Calculated properties

formula	space group	case	method	remark	formation energy [eV]
InGa2P3	P3m1	neutral O interstitial, 24-atom cell, from the pure elements	SevenNet-0 (machine-learned potential)	doubtful	-1.20
orthorhombic Ta2O5 (tantalum oxide)	Cmmm, no. 65	neutral vacancy on the O sublattice (site 3 of 3), 28-atom simulation cell, O-rich chemical potentials	SevenNet-l3i5 (machine-learned potential)	-	5.96
NbWSe2Te2	P3m1	neutral Se-on-Te antisite (next to 3 W), 24-atom cell, from the pure elements	PBE	doubtful: it includes the strain energy of another functional's geometry	-0.87
Al4P3As	Pm	neutral P vacancy (site 1 of 3), 32-atom cell, from the pure elements	MACE-MPA-0 (machine-learned potential)	-	3.71
orthorhombic Ge7Sn	Pmn21, no. 31	neutral vacancy on the Ge sublattice (site 1 of 7), 32-atom simulation cell, Ge-rich chemical potentials	r2SCAN	doubtful	1.88
Zr3CN2	P-3m1	neutral N vacancy, 24-atom cell, from the pure elements	SevenNet-0 (machine-learned potential)	-	3.29
tetragonal YSi2TaO8	I-4m2, no. 119	neutral vacancy on the Si sublattice (site 1 of 2), vs. pure elements, 36 atoms/cell	LDA	doubtful: it includes the strain energy of another functional's geometry	11.33
molybdenite (MoS2)	P63/mmc, no. 194	neutral vacancy on the Mo sublattice, 24-atom simulation cell, Mo-rich chemical potentials	PBE+D3(BJ)	-	6.94
trigonal Mg2SrCS	P3m1, no. 156	neutral vacancy on the S sublattice, vs. pure elements, 30 atoms/cell	LDA	doubtful: it includes the strain energy of another functional's geometry	4.38
hexagonal Rh-Pt-Cu compound RhPtCu6	P-6m2, no. 187	neutral Rh on the Cu site (site 1 of 2), vs. pure elements, 24 atoms/cell	PBEsol	-	0.46
rhombohedral GaBAs2	R3m, no. 160	neutral vacancy on the Ga sublattice, vs. pure elements, 28 atoms/cell	PBE+D3(BJ)	doubtful: it includes the strain energy of another functional's geometry	1.78
monoclinic Zn2GaAl3O8 (zinc gallium aluminum oxide)	Cm, no. 8	neutral vacancy on the O sublattice (site 4 of 8), vs. pure elements, 28 atoms/cell	vdW-DF2	doubtful: it includes the strain energy of another functional's geometry	2.97